Q: What does SOGGA give for Al(Sn) (site 3 of 3) in monoclinic Bi2Sn3As6 (Cm, monoclinic) (site fraction 1/9) (remark: doubtful)?
A: The density of states within about 0.4 eV of the Fermi level is 0.307 states/eV per atom.

Task: estimate the HSEsol result for the (10-10) surface of HfMoSi (P-62m) (18.2 Å film).
Answer: calculated band gap 0.00 eV